We ran rev-vdW-DF2 on adsorbed CH3NH2 on Sc–Si-terminated ScSi(010) (lattice constants ordered c < a < b) (remark: the program warned about an electronic state) and found that its shortest bond from adsorbate N to surface Sc is 2.33 Å, its C-H bond length within the adsorbate is 1.10 Å, its C-N bond length within the adsorbate is 1.48 Å and its N-H bond length within the adsorbate is 1.03 Å.